DFT results

According to r2SCAN+U, CaMnO2 (space group P21/m) has an electron effective mass m_e* at 14° from the (001) normal of 0.38 m_e, an electron effective mass along the b axis of 0.39 m_e and an electron effective mass at 14° from the a axis of 0.42 m_e. According to DFT-r2SCAN, MgAg₄ (space group C2/m) has a L* (CIELAB colour) of 95, a redness (a*) of -1, a b* coordinate in CIELAB colour space of 13 and a CIELAB chroma C* of 13. According to DFT-r2SCAN, Zr₂VSi₂ (space group P4/mbm) has a Weiss temperature of -180 K. At the DFT-r2SCAN level, Ir₂Zn₃ (space group C2/m) shows an optical dielectric constant (real part, 633 nm) of -1.6 and an imaginary relative permittivity (2nk) at 633 nm of 24. According to DFT-r2SCAN, MgHf₄In₅ (space group P4/mmm) has a density of states at the Fermi energy of 0.46 per eV per atom. According to DFT-r2SCAN, Rh₆Cu₅Sb (space group Cmmm) has a per-atom electron population of the occupied Rh(4d) states of 8.5, a DOS-weighted average of E − E_F over occupied Rh 4d states of -2.39 eV, a per-atom electron population of the occupied Cu(3d) states of 9.7, a DOS-weighted average of E − E_F over occupied Cu 3d states of -2.56 eV, a per-atom electron population of the occupied Sb(5s) states of 1.5 and a DOS-weighted average of E − E_F over occupied Sb 5s states of -10.83 eV. According to r2SCAN+U, Np₂O₂Br₅ (space group C2/m) has a d_NN(Np–O) of 2.04 Å and a d_NN(Np–Br) of 2.91 Å. According to r2SCAN+rVV10, C₁₂H₉N₃O₂S (space group P1̄) has a per-atom electron population of the occupied N(2p) states of 3.4, a normalized first moment of the occupied N 2p projected density of states about the VBM of -5.44 eV, a per-atom electron population of the occupied S(3p) states of 4.3 and a normalized first moment of the occupied S 3p projected density of states about the VBM of -1.67 eV.